DFT results

formula; method; remark; result; experiment
c-BN(001) contacted by CaAu5; r2SCAN with HSE06 band edges; this method failed its lab check; "n-type Schottky barrier height 3.81 eV; p-type Schottky barrier height 1.97 eV"; -
Fe(110) in contact with Ta2O5(110); r2SCAN+rVV10 with HSE06 band edges; -; n-type Schottky barrier height 1.29 eV; -
4H-SiC(0001) contacted by Tb; r2SCAN with HSE06 band edges; "this method failed its lab check; 4f levels left out"; "n-type Schottky barrier height 1.25 eV; p-type Schottky barrier height 1.88 eV"; Tb on SiC (3C): Schottky barrier for electrons 0.35 eV (n-type, as-deposited contact)
H-terminated diamond(001) contacted by CuAl2; r2SCAN with HSE06 band edges; this method failed its lab check; "n-type Schottky barrier height 4.94 eV; p-type Schottky barrier height 0.36 eV"; -
ErAs(100)/CaCN2(01-12) contact; r2SCAN+rVV10 with HSE06 band edges; "this method failed a lab check: a barrier's change between two metals on one substrate; 4f levels left out"; "n-type Schottky barrier height 2.15 eV; p-type Schottky barrier height 2.70 eV"; -
4H-SiC–a-Ca0.7Al0.3O1.15 interface; r2SCAN with hybrid band edges; "a learned potential made the glass; this method failed a lab check: barrier for electrons"; conduction-band edge of Ca0.7Al0.3O1.15 above that of 4H-SiC 0.235 eV; -
Ta2N(10-10)/Ga7Te10(01-12) contact; r2SCAN+rVV10 with HSE06 band edges; this method failed a lab check: a barrier's change between two metals on one substrate; "n-type Schottky barrier height 0.86 eV; p-type Schottky barrier height 0.63 eV"; -
Pd2Si(11-21)/rhombohedral LaAlO3(0001) contact; r2SCAN+rVV10 with HSE06 band edges; this method failed a lab check: a barrier's change between two metals on one substrate; "n-type Schottky barrier height 0.99 eV; p-type Schottky barrier height 4.25 eV"; -
H-terminated diamond(110) contacted by NbNi3; r2SCAN with HSE06 band edges; this method failed its lab check; "n-type Schottky barrier height 4.36 eV; p-type Schottky barrier height 0.93 eV"; -
AlGaN2(10-10) contacted by ScCu; r2SCAN with HSE06 band edges; this method failed its lab check; "n-type Schottky barrier height 1.11 eV; p-type Schottky barrier height 3.08 eV"; -
R-3m PtTe(0001) on C2/c Ta2O5(110); r2SCAN+rVV10 with HSE06 band edges; this method failed a lab check: a barrier's change between two metals on one substrate; "n-type Schottky barrier height 2.56 eV; p-type Schottky barrier height 2.13 eV"; -
BeTe(110) contacted by Nb3Ga; r2SCAN with HSE06 band edges; this method failed its lab check; "n-type Schottky barrier height 1.84 eV; p-type Schottky barrier height 0.57 eV"; -